AuCrNNi2 in #123; GGA-PBEsol (remark: not the ground state); volume per atom 11.2 A^3/atom
Bi2CdSn in #225; r²SCAN; volume per atom 28.7 A^3/atom
AgInSb in #107; HSE; volume per atom 23.7 A^3/atom
AuRhSb2Ta12 in #25, +0.8% (001) biaxial strain; HSE; volume per atom 18.0 A^3/atom
ordered Hf0.5Zr0.5Ta2MoC3 in #6; HSE; volume per atom 12.3 A^3/atom
AlLu2O6Sc in #12, +3% [010] uniaxial strain; r²SCAN; volume per atom 11.2 A^3/atom
Ge2O6SnZr in #6; r²SCAN; volume per atom 14.0 A^3/atom
C4Ta3V in #221, +1.6% [001] uniaxial strain; PET-OMat-S (machine-learned potential); volume per atom 10.9 A^3/atom